| compound | space group | case | method | result |
|---|---|---|---|---|
| CuRu | Pm-3m | - | DFT (LDA) | electronic DOS in a window of about ±0.2 eV centered on the Fermi energy 1.141 states/eV per atom; Fermi-surface average of vF 4.057 10⁵ m/s; arithmetic mean of the Voigt and Reuss shear moduli 80.53 GPa; polycrystalline Young's modulus (Hill) 219.8 GPa; stiffness matrix element C12 260.0 GPa; stiffness matrix element C44 201.4 GPa |
| Sn3InAu | Cc | - | DFT-PBE | electronic DOS in a window of about ±0.2 eV centered on the Fermi energy 0.392 states/eV per atom |
| Si4C3Ge | Pmm2 | at 6 GPa | rev-vdW-DF2 | electronic DOS in a window of about ±0.2 eV centered on the Fermi energy 0.129 states/eV per atom |
| La2ZnNbO6 | P4/mmm | on the lattice of La2ZnVO6 | DFT-PBE | electronic DOS in a window of about ±0.2 eV centered on the Fermi energy 0.341 states/eV per atom |
| NbAs | Fm-3m | - | DFT-r2SCAN | electronic DOS in a window of about ±0.2 eV centered on the Fermi energy 0.866 states/eV per atom; Fermi-surface average of vF 5.698 10⁵ m/s; ΔE (vs. I41md phase) 451.5 meV/atom |
| Na3SbAs2Cl2 | Fmm2 | - | DFT-r2SCAN | electronic DOS in a window of about ±0.2 eV centered on the Fermi energy 0.322 states/eV per atom |
| SiC | P-6m2 | - | MS2 | electronic DOS in a window of about ±0.2 eV centered on the Fermi energy 0.266 states/eV per atom; Fermi-surface average of vF 11.12 10⁵ m/s |
| CrN | P-6m2 | - | TPSS | electronic DOS in a window of about ±0.2 eV centered on the Fermi energy 0.715 states/eV per atom; Fermi-surface average of vF 3.303 10⁵ m/s |